DFT results

Ga2NP (R3m) was studied in PBEsol, where its c-axis resistivity scaling figure of merit (ρ0λ) equals 189.5 10⁻¹⁶ Ω m².

LaRu2Si2N (I4/mmm) (-3% [110] uniaxial strain) was studied in HSE12s, where its volume per atom equals 15.5 Å^3/atom.

Zr4InO2Se (P-6m2) was studied in SevenNet-0 (machine-learned potential), where its volume per atom equals 16.3 Å^3/atom.

RuCuAl6 (Fm-3m) was studied in PET-OMAD-S (machine-learned potential), where its shear modulus (VRH average) equals 42.55 GPa, its VRH Young's modulus equals 115.0 GPa, its elastic constant C11 equals 189.2 GPa, its elastic constant C12 equals 98.21 GPa, its elastic constant C44 equals 40.67 GPa and its Voigt-Reuss-Hill Poisson ratio ν_VRH equals 0.351.

K2MgBrClI2 (Immm) was studied in PBE0-1/3, where its volume per atom equals 34.1 Å^3/atom.

Within HSEsol, Au2SbTe (Cm) is found to have a DOS within ~0.4 eV of EF of 0.352 states/eV per atom.

TiNbSi2 (Immm) (on the lattice of TiVSi2) was studied in HSE06, where its theoretical energy gap equals 0.00 eV.

Mn2CSb (P6_3/mmc) (using the Nb2CSb cell parameters) was studied in r2SCAN, where its DOS within ~0.2 eV of EF equals 0.745 states/eV per atom, its near-EF spin polarization equals -10.85 % and its highest spin magnetic moment among all atomic sites equals 3.586 μB.

Y3Cu2PdIn3 (P-62m) was studied in r2SCAN, where its DOS within ~0.4 eV of EF equals 0.536 states/eV per atom and its maximum zone-centre phonon frequency ω_max of the modelled cell equals 173.9 cm⁻¹.

Within rVV10, β-TiBr3 (P6_3/mcm) (remark: doubtful: the k-mesh, or the interpolation on it, may be too coarse) is found to have a magnetic moment of 0.04 Bohr magnetons per atom.

ordered In0.5Ga0.5P0.5Sb0.5 (Pmm2) (under biaxial strain of +3% in the (100) plane, other dimensions fixed) was studied in r2SCAN, where its average nearest-neighbor distance equals 2.580 Å, its shortest bond length from Ga to its first coordination sphere equals 2.490 Å and its d_max from Ga to its first coordination shell equals 2.692 Å.

La2O2Te (I4/mmm) (+2.25% [110] uniaxial strain, lateral dimensions fixed) was studied in DD-RSH-CAM, where its theoretical energy gap equals 2.83 eV.